A Ta dopant on a Si site in 4H-SiC (P63mc) (4H structure, k site of the Si sublattice, defect charge +1, phonon-carrier scattering excluded, isotropic average) was studied in PBEsol (partly with r2SCAN force constants) + T-matrix and Boltzmann transport (remark: the same calculation in r2SCAN missed its lab check on dopants that give free carriers; the defect's scattering is probably a little low; rough, as it's largely extrapolated to long waves; from a small supercell, whose images affect the defect strongly), where its lattice thermal conductivity at 300 K (1e21 defects/cm³) equals 36.3 W/(m K).